DFT results

At the MACE-MPA-0+D3(BJ) (machine-learned potential) level, InGaSSe (space group R3m) shows a volume per atom of 26 A^3/atom.

According to PBEsol, Li2Sn2C3 (space group R3m) (at 6 GPa) has a volume per atom of 13 A^3/atom.